Calculated properties

At the PBE+D3 level, CsRbGa2S4 (space group C2, No. 5) shows an energy relative to the composition-weighted average of CsGaS2 and RbGaS2 in their C2/c forms of 3.942 meV/atom.